Computed values

- Cu (#225), suspended (110)-oriented film, 1.14 nm in thickness,, 9 atomic planes, ordered array of 5.5 O adatoms per nm² on the upper surface: PBEsol on rescaled r²SCAN geometries (remark: not checked against measurements) adsorption energy per O atom (against ½ O2, negative if bound, without zero-point energy) -1.67 eV